Q: What does r²SCAN+rVV10 give for LuLiCs₂F₆ (space group Fm3̄m)?
A: The density is 5.70 g/cm³ and the cohesive energy is 4.91 eV/atom.

Q: What does DFT-r2SCAN give for Rb₂GeTeO₆ (space group R3)?
A: The density is 5.01 g/cm³, the energy above competing phases is 29 meV/atom and the cohesive energy is 4.07 eV/atom.